Calculated properties

Within r²SCAN, RuYZn [P-6m2, no. 187] is found to have an ab-plane ρ × λ of 14.80 10⁻¹⁶ Ω m² and a ρλ product along [001] of 19.18 10⁻¹⁶ Ω m².
CaSe$_{4}$W [I4$_{1}$/a, no. 88] was studied in HSE, where its calculated band gap equals 0.91 eV.
As$_{3}$Ga$_{2}$In [C2/m, no. 12] (cell parameters taken from InGa$_{2}$P$_{3}$) was studied in HISS, where its calculated minimum direct band gap equals 1.181 eV.
Within PET-MAD-S 1.6 (machine-learned potential), ZnN6 [C2] (+3% uniaxial strain along [100]) is found to have a volume of 14.5 Å³/atom.
AsBaBiCaZn [Cmc2$_{1}$, no. 36] was studied in r²SCAN (remark: doubtful: the gap is so narrow that the bands may be inverted), where its electron effective mass m* equals 0.11 m0.
Within HSE, InNi$_{2}$Sn$_{5}$Sr$_{2}$ [Amm2, no. 38] is found to have a volume of 24.4 Å³/atom.
Within GGA-PBEsol, ZnAl6SnN8 [P-42m] is found to have a VRH shear modulus G of 100.2 GPa, an isotropic Young's modulus in the Voigt–Reuss–Hill (VRH) scheme of 254.8 GPa, an elastic stiffness constant C$_{11}$ of 268.8 GPa, an elastic stiffness constant C$_{12}$ of 147.7 GPa and an elastic stiffness constant C$_{13}$ of 148.1 GPa.
AgBrI$_{3}$Na$_{3}$ [Pm-3m, no. 221] was studied in HSE (remark: without LO-TO splitting), where its highest-frequency Γ mode without LO–TO splitting equals 149 cm^-1.